Task: estimate the PBEsol on rescaled r²SCAN geometries result for a free-standing 0.22 nm thick (111) film of Rh in Fm-3m (1 atomic layer).
Answer: density of states at the Fermi level 2.12 states/(eV atom)

Task: estimate the RPBE ΔSCF on r²SCAN+rVV10 geometries result for a surface Co atom (bonded to H and 9 Co; level with the adsorbate-free surface's top heavy atom; one of 3 alike) beside reacted HCl (split into Cl (on Co) and H (on Co)) on clean Co(0001) surface (1.19 nm⁻² coverage) (remark: its calibration, in a metal, may not carry over; other products may be lower; about the mean of a spin-split line).
Answer: Co 2p3/2 binding energy (referenced to the Fermi level, calibrated to one measured line) 778.18 eV

Q: What does HSE06//r²SCAN+rVV10 give for the reaction OH(surface) + 1/2 Br2(g) → Br(surface) + 1/2 O2(g) + 1/2 H2(g) on hydroxylated β-Ga2O3(010) (starting terminal/bridging OH = 5.8/5.8 nm⁻²) with Br substituting for OH at a coverage of 2.9 Br nm⁻² (periodic surface cell, 1.37 nm² in area) (remark: not checked against measurements)?
A: The mean energy of reaction for building up this coverage from zero is 1.42 eV.

Q: What does optB88-vdW//rev-vdW-DF2 give for Al(CH3)3Cl* on Al-terminated RuAl(100) (remark: the same calculation in rev-vdW-DF2 missed its lab check; an adsorbate has partly split)?
A: The formation energy w.r.t. Al(s) + CH4(g) + HCl(g) + H2(g) is -1.58 eV.

Q: What does r²SCAN give for the bcc Nb Σ57 (558)[1-10] symmetric tilt grain boundary (remark: not checked against measurements)?
A: The bulk cleavage energy on the grain boundary planes is 5.10 J m-2.

Task: estimate the ωB97M-V//ωB97X-D3(BJ) result for the gas-phase dissociation ZnEt2(NCMe)⁻ → ZnEt(NCMe)⁻ (as loosely held pieces) + C2H5 (NCMe: acetonitrile) (remark: not checked against measurements; the ion is at best metastable; a dipole-bound anion wouldn't show in this basis).
Answer: E_diss at 0 K 1.74 eV

Q: What does r²SCAN ΔSCF on r²SCAN+rVV10 geometries give for an F atom (bonded to Ga) of intact adsorbed GaF3 on (101) surface of α-cristobalite SiO2 with a single-silanol density of 4.9 nm⁻² (0.61 nm⁻² coverage) (remark: its lab check passed, but had no case like this)?
A: The F 1s binding energy (referenced to the vacuum level of the adsorbate-free surface, calibrated to one measured line) is 690.89 eV.

Task: estimate the harmonic transition-state theory on optB88-vdW//rev-vdW-DF2 result for the reaction AlHI2* → AlI2* + H* on Al/Ir-terminated IrAl(110) (remark: the same calculation in rev-vdW-DF2 missed its lab check on barriers; a bond is so stretched that an adsorbate may be little more than its pieces).
Answer: lg(k_fwd/s⁻¹) at 200 °C 11.4, lg(k_fwd/s⁻¹) at 300 °C 11.8 and lg(k_fwd/s⁻¹) at 400 °C 12.0

Task: estimate the r²SCAN+rVV10 result for the etch step (*N)2SiF2 + HF(g) + iPrOH(g) → (*N)SiF3 + *NH + CH3(CH(CH3)(OH))(g) (HF breaking the Si-N back bond, with iPrOH as the proton's relay; once the site has reacted with 1 HF; the site also has a dative bond to *NH2) on β-Si3N4(0001) with 6.0 NH2 and 6.0 NH per nm² (1.50 nm² cell) (remark: a lower adsorbed state, with the proton already passed, may exist).
Answer: zero-point vibrational energy (ZPVE) correction to the barrier height from the adsorbed state 0.03 eV and vibrational zero-point term in the energy of co-adsorption of both unreacted molecules 0.09 eV

Q: What does PBEsol on HSE06 geometries give for an arsenic–carbon defect pair (As(Si)–C(i)) in 4H-silicon carbide (4H polytype, charge 0, spin 1/2, on the hexagonal site of Si, about Cs symmetry, nucleus: C with 4 Si at 1.85 to 1.91 Å, 2.64 Å from the atom with the most spin, mean of 2 alike)?
A: The ¹³C Fermi contact term a is 24.3 MHz, the dipolar part of the ¹³C hyperfine interaction, (A∥ − A_iso)/2 is 2.89 MHz and the N↑ − N↓ in the atom's Voronoi cell is 0.028 electrons.

Q: What does rev-vdW-DF2 give for the surface reaction cyclo[C(CHCH2)CHCHCHCH](ads) → cyclo[C(CHCH)CHCHCHCH](ads) + H(ads) on Ir(211)?
A: The breaking C-H bond distance at the TS is 1.50 angstrom, the magnitude of the TS imaginary frequency with the slab atoms held fixed is 875 cm^-1, the net Bader charge on the adsorbate in the activated complex is -0.30 e and the ZPE(TS) − ZPE(reactant state) is -0.15 eV.

Task: estimate the transition-state theory on r²SCAN+rVV10 result for the etch step F2(g) → F (on a further Ge and a further Ge) + F (on its neighbour Si), with the surface's Ge-Ge parted (the first reaction of F2 near the Ge-Si back bond of (*Si)2GeF2; once the site has reacted with 1 F2) on Si0.5Ge0.5(100)-(2×1) slab with every dimer atom bonded to a single F (Ge site with initial d(Ge–F) = 1.72, 1.77 Å and d(Ge–Si) = 2.39, 2.40 Å, 1.22 nm² supercell) (remark: this method missed its lab check on barriers; another bond may react more easily; one random arrangement of the alloy; the saddle may be that of another motion).
Answer: log10 r (r in s⁻¹ per free site) from the gas phase at 1 Torr, 250 °C 4.7 and log10 r (r in s⁻¹ per free site) from the gas phase at 1 Torr, 600 °C 4.2

Q: What does r²SCAN give for P63mc GaN containing 2.7×10²¹ cm⁻³ of Ge_N substitutional defects (6.25% of N sites) (neutral dopants arranged periodically, fixed undoped r2SCAN cell, without spin-orbit interaction) (remark: not checked against measurements; the valence band edge is ill-defined)?
A: The calculated mean energy of the lowest majority-spin impurity band in the gap (above the valence band edge) is 0.12 eV, the calculated bottom of the lowest majority-spin impurity band in the gap (above the valence band edge) is -0.53 eV, the calculated top of the lowest majority-spin impurity band in the gap (above the valence band edge) is 0.66 eV, the occupation of the lowest in-gap majority-spin impurity band is 100 %, the share on Ge of the lowest majority-spin impurity band in the gap is 28 % and the share on Ge's neighbors of the lowest majority-spin impurity band in the gap is 30 %.

Q: What does r²SCAN give for a freestanding NW (wire axis ∥ [110], D = 0.65 nm) of tantalum phosphide in I41md (10 atoms per unit cell, composition Ta5P5) (remark: partly reconstructed from the ideal cut)?
A: The density of states at the Fermi level is 0.468 states/(eV atom).

Task: estimate the r²SCAN result for a Ga atom (bonded to 5 O; 3.93 Å from the defect) at an O vacancy holding two H (charge 0; as two H on metals; the missing O was bonded to 2 In, 1 Ga and 1 Zn; nearest metals In at 1.6 Å, Ga at 1.8 Å, Zn at 2.7 Å, In at 3.3 Å and Ga at 3.8 Å) in amorphous oxide with a metal composition of In:Ga:Zn = 1:3:2 (remark: such values missed their lab check; a learned potential made the glass; the structure isn't a minimum in HSE06; includes a lasting rearrangement of the glass; the sign means little, as η is near 1).
Answer: nuclear quadrupole coupling constant C_Q of ⁷¹Ga 20.5 MHz and asymmetry parameter of the nuclear quadrupole interaction 0.98

Q: What does ωB97M(2)//PBE0-D3(BJ) give for the gas-phase reaction MgCp(SiMe3) → MgCp + SiMe3 (remark: not checked against measurements)?
A: The reaction enthalpy for bond cleavage at 298 K is 234.0 kJ mol⁻¹.